First-principles data

- interfacial Al in the Ir(111)/Si3N4(0001) coincidence interface (beta polymorph of Si3N4), area per solute 1.60 nm², supercell with 25:3 surface cells, rotation angle 30°, in-plane strains in Si3N4 of 3.2% and 3.2%: r2SCAN (remark: not checked against measurements; an idealized interface, with no sites tried inside the Si3N4; the fracture surfaces are metastable; includes a transfer of charge that parted faces wouldn't have) E_seg^FS, solute from a bulk substitutional site in Ir to the Si3N4 fracture surface (negative = binding) 0.41 eV